| compound | symmetry | system | method | result |
|---|---|---|---|---|
| Pb4Mg2Se5Te | P-3m1 | on the lattice of Pb4Cd2Se5Te | DFT (LDA) | calculated min. direct gap 0.220 eV |
| orthorhombic C$_2$H$_3$P | Cmc2$_1$, no. 36 | in the unit cell of C$_2$H$_3$As | RS-DDH+SOC | calculated min. direct gap 6.466 eV |
| rhombohedral AuCuBr$_6$ | R-3, no. 148 | - | DFT-HSE06 | calculated min. direct gap 0.395 eV |
| Na2UO4 | Pbam | +1.5% shear strain between [010] and [100] | DFT (LDA) | calculated min. direct gap 1.930 eV |
| SnPb4Se5 | R-3m | +1.2% uniaxial strain along [1-100] | DFT-HSE06 | calculated min. direct gap 0.582 eV |
| Hg3Zn4Te7 | Cm | - | DFT-HSE06 | calculated min. direct gap 1.077 eV; G$_H$ 20.26 GPa; VRH Young's modulus 52.73 GPa; Poisson's ratio (Voigt–Reuss–Hill average) 0.301; isotropic aggregate V$_P$ 3.286 km/s; transverse wave speed c$_T$ in a polycrystalline solid 1.752 km/s |
| Ba2MgAs2 | Ibam | - | DD-RSH-CAM | calculated min. direct gap 1.304 eV |
| cubic Ag$_3$SO$_4$F | P-43m, no. 215 | -1.2% equibiaxial strain in (001) | DD-RSH-CAM | calculated min. direct gap 5.730 eV |